compound & symmetry & case & theory & remark & volume [Å³ per atom] \\
\hline
V3W & P4/mmm & - & HISS+SOC & - & 13.7 \\
trigonal GePbSn & P3m1, trigonal & - & vdW-DF3-opt2 & - & 33.4 \\
tetragonal Fe$_{2}$MnPt$_{3}$ & P4/mmm, tetragonal & - & DFT-PBEsol & not the ground state & 14.0 \\
ScInSe2 & R-3m & - & PET-OMAD-S (machine-learned potential) & - & 24.2 \\
tetragonal AsBSi$_{2}$ & I$\bar{4}$2d, tetragonal & under an applied pressure of 4.5 GPa & DFT-HSE06 & - & 15.6 \\
tetragonal Co$_{4}$Ge$_{3}$Nb$_{2}$SiTa$_{2}$ & I$\bar{4}$2m, tetragonal & - & PET-OMat-S (machine-learned potential) & - & 15.4 \\
AuInTe4 & C2/m & +3% biaxial strain in the (001) plane & DFT-HSE06 & doubtful: the cell's symmetry or starting geometry may have kept it from a lower structure & 29.6 \\
monoclinic Se$_{2}$SnTe$_{2}$Zn$_{2}$ & P2, monoclinic & under an applied pressure of 4 GPa & DFT-r2SCAN & - & 26.6 \\